Calculated properties

According to PET-OMat-S (machine-learned potential), RhPtGe (No. 216) has a longitudinal speed of sound in a polycrystal of 4.577 km/s, a transverse speed of sound in a polycrystal of 2.285 km/s and an elastic Debye temperature of 301.1 K.
At the PBEsol+D3(BJ) level, a (11-20)-oriented surface of MgZn4S4Te (No. 160) (slab thickness = 7.9 Å) shows a calculated smallest direct gap of 2.293 eV.
At the GGA-PBEsol level, the (001) surface of Sc4FeTe (C2/c) (5.1 Å film) shows a work function of 3.29 eV.
According to LDA, Ge8S3SeTe4 (No. 8) (remark: doubtful: it includes the strain energy of another functional's geometry) has a formation energy of -0.18 eV per atom.
At the HSE level, neutral hydrogen in an interstitial position (H(i)) in cesium zirconate (No. 63) (36-atom supercell, elemental reference states) (remark: doubtful: it includes the strain energy of another functional's geometry) shows a formation energy of 2.48 eV.
According to LDA, a (0001)-oriented surface of TiMo4 (No. 166) (slab thickness = 9.1 Å) has a work function of 3.81 eV.
According to GGA-PBEsol, a (001)-oriented surface of Ca2FeN2 (No. 12) (slab thickness = 22.5 Å) (remark: not the ground state) has an electron affinity of 1.69 eV.
According to GGA-PBEsol, a (0001)-oriented surface of Ca2RuZn6 (No. 164) (slab thickness = 17.4 Å) has a work function of 3.91 eV.
According to r²SCAN, a (11-20)-oriented surface of dizirconium carbide (No. 166) (slab thickness = 8.3 Å) has a work function of 3.01 eV.
According to GGA-PBEsol, a neutral Ni vacancy (next to 1 Hf, 12 Ni and 1 P) in HfNi11P (C2/m) (26-atom cell) has a density of states within about 0.4 eV of the Fermi level of 1.363 states/eV per atom.
According to HSE, a (11-20) film of BaGeAs (about 9 Å thick, with Sb for the outermost As) has a density of states within about 0.2 eV of the Fermi level of 0.324 states/eV per atom.
At the HSE level, a bismuth-on-tin substitution (Bi(Sn)) in Y10In3Sn3 (No. 189) (1 in every 6 substituted) shows a density of states within about 0.4 eV of the Fermi level of 0.495 states/eV per atom.
At the EAM (force field) level, Pd2Au8Ag (No. 12) shows a volume of 16.5 Å³ per atom.
According to SevenNet-l3i5 (machine-learned potential), neutral antisite germanium on the silicon sublattice (Ge(Si)) (3-fold site) in Si8C7Ge (No. 216) (64-atom supercell, elemental reference states) has a formation energy of 1.14 eV.
At the r²SCAN level, a (0001)-oriented surface of TaCo3 (No. 194) (slab thickness = 8.2 Å) shows a net magnetic moment of 0.61 μB per atom.
At the HSE12s+SOC level, TaNb2Mo3 (No. 51) shows a calculated band gap of 0.00 eV.
According to HSE, the (11-20) surface of Co4PdNi (P3m1) (3.8 Å film) (remark: doubtful: the run may have ended in a false, metastable or unconverged electronic or spin state) has a net magnetic moment of 1.51 μB per atom.
At the BEEF-vdW level, a chromium-on-cadmium substitution (Cr(Cd)) in cadmium cyanamide (No. 166) (1 in every 8 substituted) shows a net spin moment of the cell of 4.002 μB and a largest spin moment on one atom of 3.608 μB.
According to HSE06+D3(BJ), SbBO3 (No. 2) has a mean electron effective mass of 1.22 electron masses.
According to HSE, Co substituting for Ni in RhNiSi2 (P4mm) (1 in 8) has a substitution energy of 1.02 eV.
At the r²SCAN level, a film with its surfaces parallel to the (100) planes of LaIrGeN (~10 Å thick, indexed on the ordered crystal's axes, outermost Ir replaced by Ru) shows a work function of 3.48 eV.
At the r²SCAN level, the (10-10) surface of Zr6Al2P (P-62m) (19.5 Å film) shows a density of states within about 0.2 eV of the Fermi level of 0.840 states/eV per atom.
According to OFR2, SmRh (No. 221) has a density of states within about 0.4 eV of the Fermi level of 2.504 states/eV per atom, a spin polarisation near the Fermi level of 79.13 % and a largest spin moment on one atom of 5.106 μB.
At the r2SCAN+rVV10 level, Sc2ZrCo3 (P-3m1) shows a density of states within about 0.4 eV of the Fermi level of 0.404 states/eV per atom, a spin polarisation near the Fermi level of 33.61 % and a largest spin moment on one atom of 1.193 μB.
According to MACE-MPA-0+D3(BJ) (machine-learned potential), a cerium-on-hafnium substitution (Ce(Hf)) in hafnium triselenide (No. 11) (1 in every 8 substituted) has a substitution energy of -0.45 eV.
According to mBEEF, a neutral aluminum vacancy (V(Al)) (site 2 of 2) in TiRu4Al3 (No. 139) (supercell of 32 atoms) has a density of states within about 0.4 eV of the Fermi level of 0.743 states/eV per atom.
At the HSE12 level, a (010)-oriented surface of NaHgSe (No. 12) (slab thickness = 10.7 Å) shows a calculated band gap of 2.80 eV.
At the MACE-MPA-0 (machine-learned potential) level, a rhodium-on-cobalt substitution (Rh(Co)) in Zr4CoP (No. 124) (1 in every 4 substituted) shows a substitution energy of -0.86 eV.
At the GGA-PBEsol level, Ag3Cd2BiO6 (C2/m) shows a lowest optical phonon at the zone centre (negative if imaginary) of 31.53 cm⁻¹.
At the TM level, a neutral antimony interstitial (Sb(i)) in In4PSb3 (No. 160) (32-atom supercell, elemental reference states) (remark: doubtful: it includes the strain energy of another functional's geometry) shows a formation energy of 1.67 eV.
At the HSE12s level, a (10-10)-oriented surface of TaMo7 (No. 166) (slab thickness = 6.4 Å) shows a work function of 4.02 eV.
At the HSE level, neutral hydrogen in an interstitial position (H(i)) in Al3BN2P2 (No. 156) (32-atom supercell, elemental reference states) (remark: doubtful: it includes the strain energy of another functional's geometry) shows a formation energy of 0.88 eV.